orthorhombic BiPd$_{14}$Pt (space group Amm2), neutral Pd vacancy (site 5 of 7), periodic cell with 32 atoms; r²SCAN; average outward displacement of the defect's nearest neighbors -0.039 Å; greatest distance moved by any host atom 0.059 Å
triclinic CdPbSeTe (space group P1), neutral Pb-on-Se antisite (next to 1 Cd and 2 Pb), periodic cell with 36 atoms; rVV10; average outward displacement of the defect's nearest neighbors 0.064 Å; greatest distance moved by any host atom 0.699 Å